First-principles data

At the ωB97M-V/SMD//B3LYP-D4 with no outer waters level, the aqueous conversion of [Al(C4H4O6)(H2O)4]⁺ (octahedral, singlet, ligand bound by 1 alcohol O and 1 carboxyl O, protonated at alcohol O and carboxyl O) to [Al(C4H4O6)(H2O)3]⁺ (octahedral, singlet, ligand bound by 1 alcohol OH and 2 carboxyl O, protonated at alcohol O and coordinated alcohol O) (balanced by liquid water; ligand, in any protonation state: L-tartrate) (remark: not checked against measurements) shows a standard Gibbs energy change (ΔG°, 25 °C) of 3.9 kJ mol⁻¹.
According to PBE0-D3(BJ)/SMD//B3LYP-D4 with no outer waters, the aqueous conversion of [Au(C2H3N3)(OH)] (linear, singlet, ligand bound by 1 ring N, protonated at ring N) to [Au(C2H2N3)(H2O)] (linear, singlet, ligand bound by 1 ring N) (balanced by liquid water; ligand, in any protonation state: 1,2,4-triazole) (remark: not checked against measurements) has a standard Gibbs energy change (ΔG°, 25 °C) of 9.1 kJ mol⁻¹.
At the ωB97M-V/SMD//B3LYP-D4 with no outer waters level, the aqueous conversion of [Al(C6H5O2)(H2O)4]²⁺ (octahedral, singlet, ligand bound by 1 phenolic O and 1 phenolic OH, protonated at coordinated phenolic O) to [Al(C6H5O2)(H2O)5]²⁺ (octahedral, singlet, ligand bound by 1 phenolic O, protonated at phenolic O) (balanced by liquid water; ligand, in any protonation state: catecholate) (remark: not checked against measurements) shows a standard Gibbs energy change (ΔG°, 25 °C) of 8.7 kJ mol⁻¹.
According to LC-ωPBE-D3(BJ)/SMD//B3LYP-D4 with no outer waters, the aqueous conversion of [Zn(NH3)(H2O)5]²⁺ (octahedral, singlet) to [Zn(NH3)(H2O)3]²⁺ (tetrahedral, singlet) (reaction balanced with liquid water) (remark: not checked against measurements) has a standard Gibbs energy change (ΔG°, 25 °C) of 8.1 kJ mol⁻¹.
At the ωB97M-V/SMD//B3LYP-D4 with no outer waters level, the aqueous conversion of [WO2(C2H4NO2)(OH)(H2O)] (distorted octahedral, singlet, ligand bound by 1 O on N and 1 carbonyl O, protonated at amide N) to [WO2(C2H4NO2)(OH)] (trigonal bipyramidal, singlet, ligand bound by 1 O on N and 1 carbonyl O, protonated at amide N) (balanced by liquid water; ligand, in any protonation state: acetohydroxamate) (remark: not checked against measurements) shows a standard Gibbs energy change (ΔG°, 25 °C) of 8.4 kJ mol⁻¹.
At the ωB97M-V/SMD//B3LYP-D4 with 12 explicit outer waters and a learned potential's vibrations level, the aqueous conversion of [NbO(C3H2O4)(OH)(H2O)2] (octahedral, singlet, ligand bound by 2 carboxyl O) to [NbO(C3H3O4)(OH)2(H2O)2] (octahedral, singlet, ligand bound by 1 carboxyl O, protonated at carboxyl O) (balanced by liquid water; ligand, in any protonation state: malonate) (remark: not checked against measurements; unsure by about 10 kJ/mol) shows a standard Gibbs energy change (ΔG°, 25 °C) of 4.0 kJ mol⁻¹.
According to ωB97M-V/SMD//B3LYP-D4 with no outer waters, the aqueous conversion of [Co(C6H5O2)(H2O)4]⁺ (octahedral, quartet, ligand bound by 1 phenolic O and 1 phenolic OH, protonated at coordinated phenolic O) to [Co(C6H5O2)(H2O)5]⁺ (octahedral, quartet, ligand bound by 1 phenolic O, protonated at phenolic O) (balanced by liquid water; ligand, in any protonation state: catecholate) (remark: not checked against measurements) has a standard Gibbs energy change (ΔG°, 25 °C) of 3.9 kJ mol⁻¹.
At the ωB97M-V/SMD//B3LYP-D4 with no outer waters level, the aqueous conversion of [Cd(NO3)(H2O)5]⁺ (distorted pentagonal bipyramidal, singlet, ligand bound by 2 O) to [Cd(NO3)(H2O)4]⁺ (octahedral, singlet, ligand bound by 2 O) (balanced by liquid water; ligand, in any protonation state: nitrate) (remark: not checked against measurements) shows a standard Gibbs energy change (ΔG°, 25 °C) of 8.6 kJ mol⁻¹.
According to LC-ωPBE-D3(BJ)/SMD//B3LYP-D4 with no outer waters, the aqueous conversion of [Sn(HO2)(OH)3(H2O)2] (octahedral, singlet, ligand bound by 1 O, protonated at O) to [Sn(HO2)(OH)3(H2O)] (trigonal bipyramidal, singlet, ligand bound by 1 O, protonated at O) (balanced by liquid water; ligand, in any protonation state: peroxide) (remark: not checked against measurements) has a standard Gibbs energy change (ΔG°, 25 °C) of 4.6 kJ mol⁻¹.
At the r2SCAN-D4/SMD//B3LYP-D4 with no outer waters level, the aqueous conversion of [Co(NH3)3(H2O)3]²⁺ (octahedral, quartet) to [Co(NH3)3(H2O)2]²⁺ (trigonal bipyramidal, quartet) (reaction balanced with liquid water) (remark: not checked against measurements) shows a standard Gibbs energy change (ΔG°, 25 °C) of 6.2 kJ mol⁻¹.
According to LC-ωPBE-D3(BJ)/SMD//B3LYP-D4 with no outer waters, the aqueous conversion of [SbCl3(H2O)] (seesaw, singlet) to [SbCl3(H2O)2] (square pyramidal, singlet) (reaction balanced with liquid water) (remark: not checked against measurements) has a standard Gibbs energy change (ΔG°, 25 °C) of 10.8 kJ mol⁻¹.
According to PBE0-D3(BJ)/SMD//B3LYP-D4 with no outer waters, the aqueous conversion of [In(C2H4NO2)(H2O)4]²⁺ (octahedral, singlet, ligand bound by 1 amine N and 1 carboxyl O) to [In(C2H5NO2)(OH)(H2O)4]²⁺ (octahedral, singlet, ligand bound by 1 carboxyl O, protonated at amine N) (balanced by liquid water; ligand, in any protonation state: glycinate) (remark: not checked against measurements) has a standard Gibbs energy change (ΔG°, 25 °C) of 15.7 kJ mol⁻¹.
According to LC-ωPBE-D3(BJ)/SMD//B3LYP-D4 with no outer waters, the aqueous conversion of [Co(C3H2O4)2(H2O)2]²⁻ (octahedral, quartet, ligand bound by 4 carboxyl O) to [Co(C3H2O4)2(H2O)3]²⁻ (octahedral, quartet, ligand bound by 3 carboxyl O) (balanced by liquid water; ligand, in any protonation state: malonate) (remark: not checked against measurements) has a standard Gibbs energy change (ΔG°, 25 °C) of 21.4 kJ mol⁻¹.
At the r2SCAN-D4/SMD//B3LYP-D4 with no outer waters level, the aqueous conversion of C6H8O7 (singlet, protonated at alcohol O and carboxyl O ×3) to C6H8O7 (singlet, closed by a hydrogen bond from an acidic OH to another of its oxygens, protonated at alcohol O and carboxyl O ×3) (ligand, in any protonation state: citrate) (remark: not checked against measurements) shows a standard Gibbs energy change (ΔG°, 25 °C) of 2.1 kJ mol⁻¹.
According to PBE0-D3(BJ)/SMD//B3LYP-D4 with no outer waters, the aqueous conversion of [Co(C3H4N2)(OH)(H2O)4]⁺ (octahedral, quartet, ligand bound by 1 ring N, protonated at ring N) to [Co(C3H4N2)(OH)(H2O)3]⁺ (trigonal bipyramidal, quartet, ligand bound by 1 ring N, protonated at ring N) (balanced by liquid water; ligand, in any protonation state: pyrazole) (remark: not checked against measurements) has a standard Gibbs energy change (ΔG°, 25 °C) of 0.2 kJ mol⁻¹.
According to r2SCAN-D4/SMD//B3LYP-D4 with no outer waters, the aqueous conversion of [FeF2(OH)(H2O)3] (distorted octahedral, sextet) to [FeF2(OH)(H2O)2] (trigonal bipyramidal, sextet) (balanced by liquid water) (remark: not checked against measurements) has a standard Gibbs energy change (ΔG°, 25 °C) of -0.2 kJ mol⁻¹.
At the PBE0-D3(BJ)/SMD//B3LYP-D4 with no outer waters level, the aqueous conversion of [TiOF3(OH)]²⁻ (distorted square pyramidal, singlet) to [TiF3(OH)3]²⁻ (octahedral, singlet) (reaction balanced with liquid water) (remark: not checked against measurements) shows a standard Gibbs energy change (ΔG°, 25 °C) of 22.2 kJ mol⁻¹.
According to r2SCAN-D4/SMD//B3LYP-D4 with no outer waters, the aqueous conversion of [Fe(C2O4)(H2O)4] (octahedral, quintet, ligand bound by 2 carboxyl O) to [Fe(C2O4)(H2O)5] (pentagonal bipyramidal, quintet, ligand bound by 2 carboxyl O) (balanced by liquid water; ligand, in any protonation state: oxalate) (remark: not checked against measurements) has a standard Gibbs energy change (ΔG°, 25 °C) of 25.1 kJ mol⁻¹.
At the r2SCAN-D4/SMD//B3LYP-D4 with no outer waters level, the aqueous conversion of [Co(OH)(H2O)5]²⁺ (octahedral, singlet) to [Co(OH)(H2O)5]²⁺ (octahedral, quintet) (remark: not checked against measurements) shows a standard Gibbs energy change (ΔG°, 25 °C) of -0.8 kJ mol⁻¹.
According to ωB97M-V/SMD//B3LYP-D4 with 12 explicit outer waters and a learned potential's vibrations, the aqueous conversion of [Ti(C6H4O2)2(H2O)2] (octahedral, singlet, ligand bound by 4 phenolic O) to [Ti(C6H4O2)(C6H5O2)(OH)(H2O)2] (octahedral, singlet, ligand bound by 3 phenolic O, protonated at phenolic O) (balanced by liquid water; ligand, in any protonation state: catecholate) (remark: not checked against measurements; unsure by about 10 kJ/mol) has a standard Gibbs energy change (ΔG°, 25 °C) of 33.0 kJ mol⁻¹.
According to r2SCAN-D4/SMD//B3LYP-D4 with no outer waters, the aqueous conversion of [Fe(C6H4NO2)(H2O)4]²⁺ (octahedral, sextet, ligand bound by 1 carboxyl O and 1 ring N) to [Fe(C6H5NO2)(OH)(H2O)4]²⁺ (octahedral, sextet, ligand bound by 1 carboxyl O, protonated at ring N) (balanced by liquid water; ligand, in any protonation state: picolinate) (remark: not checked against measurements) has a standard Gibbs energy change (ΔG°, 25 °C) of -1.9 kJ mol⁻¹.
According to ωB97M-V/SMD//B3LYP-D4 with 12 explicit outer waters and a learned potential's vibrations, the aqueous conversion of [Ga(CHN4)(H2O)5]²⁺ (octahedral, singlet, ligand bound by 1 ring N) to [Ga(CH2N4)(OH)(H2O)4]²⁺ (octahedral, singlet, ligand bound by 1 ring N, protonated at ring N) (balanced by liquid water; ligand, in any protonation state: tetrazolate) (remark: not checked against measurements; unsure by about 10 kJ/mol) has a standard Gibbs energy change (ΔG°, 25 °C) of 28.0 kJ mol⁻¹.
At the ωB97M-V/SMD//B3LYP-D4 with no outer waters level, the aqueous-phase transformation of octahedral [Sb(OH)₅(H₂O)] into trigonal bipyramidal [Sb(OH)₅] (both singlets) (reaction balanced with liquid water) (remark: not checked against measurements) shows a standard Gibbs energy change (ΔG°, 25 °C) of 14.2 kJ mol⁻¹.
At the ωB97M-V/SMD//B3LYP-D4 with 12 explicit outer waters and a learned potential's vibrations level, the aqueous conversion of [MoCl3(OH)2(H2O)]⁻ (octahedral, triplet) to [MoOCl3(H2O)2]⁻ (octahedral, singlet) (reaction balanced with liquid water) (remark: not checked against measurements; unsure by about 10 kJ/mol) shows a standard Gibbs energy change (ΔG°, 25 °C) of 8.0 kJ mol⁻¹.
At the ωB97M-V/SMD//B3LYP-D4 with no outer waters level, the aqueous conversion of [Pb(C2O4)(H2O)2] (distorted seesaw, singlet, ligand bound by 2 carboxyl O) to [Pb(C2O4)(H2O)] (trigonal pyramidal, singlet, ligand bound by 2 carboxyl O) (balanced by liquid water; ligand, in any protonation state: oxalate) (remark: not checked against measurements) shows a standard Gibbs energy change (ΔG°, 25 °C) of -1.2 kJ mol⁻¹.
According to r2SCAN-D4/SMD//B3LYP-D4 with no outer waters, the aqueous conversion of [Ce(SO4)2(OH)(H2O)5]²⁻ (dodecahedral, doublet, ligand bound by 2 sulfuryl O) to [Ce(SO4)2(OH)(H2O)4]²⁻ (dodecahedral, doublet, ligand bound by 3 sulfuryl O) (balanced by liquid water; ligand, in any protonation state: sulfate) (remark: not checked against measurements; Ce's f orbital was held fixed, which can move it by several kJ/mol) has a standard Gibbs energy change (ΔG°, 25 °C) of -14.3 kJ mol⁻¹.
At the LC-ωPBE-D3(BJ)/SMD//B3LYP-D4 with no outer waters level, the aqueous conversion of [Ba(OH)(H2O)7]⁺ (distorted dodecahedral, singlet) to [Ba(OH)(H2O)6]⁺ (capped octahedral, singlet) (reaction balanced with liquid water) (remark: not checked against measurements) shows a standard Gibbs energy change (ΔG°, 25 °C) of -1.8 kJ mol⁻¹.
At the r2SCAN-D4/SMD//B3LYP-D4 with no outer waters level, the aqueous conversion of [Hf(C4H4O6)(H2O)6]²⁺ (square antiprismatic, singlet, ligand bound by 1 alcohol O and 1 carboxyl O, protonated at alcohol O and carboxyl O) to [Hf(C4H4O6)(H2O)5]²⁺ (dodecahedral, singlet, ligand bound by 1 alcohol OH and 2 carboxyl O, protonated at alcohol O and coordinated alcohol O) (balanced by liquid water; ligand, in any protonation state: L-tartrate) (remark: not checked against measurements) shows a standard Gibbs energy change (ΔG°, 25 °C) of 5.0 kJ mol⁻¹.
At the ωB97M-V/SMD//B3LYP-D4 with no outer waters level, the aqueous conversion of [VO2(H2PO4)(H2O)3] (distorted octahedral, singlet, ligand bound by 1 phosphoryl O, protonated at phosphoryl O ×2) to [VO(H2PO4)(OH)2] (tetrahedral, singlet, ligand bound by 1 phosphoryl O, protonated at phosphoryl O ×2) (balanced by liquid water; ligand, in any protonation state: phosphate) (remark: not checked against measurements) shows a standard Gibbs energy change (ΔG°, 25 °C) of -19.2 kJ mol⁻¹.
According to PBE0-D3(BJ)/SMD//B3LYP-D4 with no outer waters, the aqueous conversion of [BaF(OH)(H2O)7] (distorted tricapped trigonal prismatic, singlet) to [BaF(OH)(H2O)6] (square antiprismatic, singlet) (reaction balanced with liquid water) (remark: not checked against measurements) has a standard Gibbs energy change (ΔG°, 25 °C) of -19.0 kJ mol⁻¹.
At the r2SCAN-D4/SMD//B3LYP-D4 with no outer waters level, the aqueous conversion of [Sc(H2O)7]³⁺ (capped octahedral, singlet) to [Sc(H2O)6]³⁺ (octahedral, singlet) (reaction balanced with liquid water) (remark: not checked against measurements) shows a standard Gibbs energy change (ΔG°, 25 °C) of 3.5 kJ mol⁻¹.
At the ωB97M-V/SMD//B3LYP-D4 with no outer waters level, the aqueous conversion of [Au(C3H3O4)(OH)(H2O)2]⁺ (square planar, singlet, ligand bound by 1 carboxyl O, protonated at carboxyl O) to [Au(C3H3O4)(OH)(H2O)]⁺ (square planar, singlet, ligand bound by 2 carboxyl O, protonated at carboxyl O) (balanced by liquid water; ligand, in any protonation state: malonate) (remark: not checked against measurements) shows a standard Gibbs energy change (ΔG°, 25 °C) of 7.6 kJ mol⁻¹.